Simulation summary

Calculations on Si: silicon with 3 O and 1 Si added, structure 7e62c0 with PBEsol yield an energy change from the start of -0.55 eV.